First-principles data

Task: estimate the PBEsol result for cobalt in Fm-3m.
Answer: net magnetization 1.59 μB/atom
In the lab, it shows a saturation moment per atom of 1.7 μB (fcc, approximate value).

Q: What does PBE give for Ni3Fe in R-3m (-1.5% biaxial strain in the (0001) plane)?
A: The net magnetization is 1.05 μB/atom.
In the lab, unstrained Ni3Fe (Cu3Au type, Pm-3m) shows a saturation moment per atom of 1.2 μB (ordered, approximate).

Task: estimate the SCAN result for cobalt disilicide in P-3m1 (in the CoGe$_{2}$ lattice).
Answer: net magnetization 0.28 μB/atom

Q: What does PBE+U give for GdFe$_{6}$Ga$_{2}$Al$_{4}$ in Immm?
A: The net magnetization is 0.25 μB/atom.

Task: estimate the PBE+U result for MnCoSiO$_{4}$ in Pnma.
Answer: net magnetization 0.00 μB/atom

Task: estimate the LDA result for Ni2CuAg in F-43m.
Answer: net magnetization 0.06 μB/atom

Task: estimate the PBEsol result for MoCoNi$_{2}$ in F-43m.
Answer: net magnetization 0.20 μB/atom

Task: estimate the PBE+U result for BaEuSi$_{4}$As$_{4}$ in P4$_{2}$mc.
Answer: net magnetization 0.00 μB/atom